Computed values

Crystal & Case & Method & Remark & Bond length N-H [Å] & Bond length N-Al [Å] & Bond length N-Si (to the adsorbate) [Å] & Hydrogen-bond length from H to its acceptor (accepted from N) [Å] & Hydrogen-bond length from H to its acceptor (donated to N) [Å] \\
\hline
AlN(10-10) with one NH2 adsorbed at each top-layer Al site and one H at each top-layer N site & surface N atom (bonded to H and Al, and to Si of the adsorbate; accepting an H bond from N, donating an H bond to N; level with the adsorbate-free surface's top heavy atom) beside the adsorbed product of the step N-H* + SiH3(NiPr2) → N-SiH3* + HNiPr2, coverage 1.08 per nm² & r2SCAN+rVV10 & the product may have lower forms & 1.02 & 1.84 & 1.72 & 2.33 & 2.21 \\